First-principles data

Crystal  Space group  Functional  Result
Sr2RuC18H18Cl6  P-3  HSE06  theoretical smallest valence-to-conduction band separation at the same k-point 2.61 eV; theoretical E_g (with SOC) 2.53 eV
NbPO2N2  I41md  HSE06  theoretical smallest valence-to-conduction band separation at the same k-point 2.54 eV; theoretical E_g (with SOC) 2.34 eV; crystal density 5.00 g/cc; E_compound − E_competing phases 66 meV atom⁻¹